First-principles data

When Mg2 N4 Si1 Sn1 (I-4) is calculated with revPBE, the calculated electronic band gap is 2.06 eV.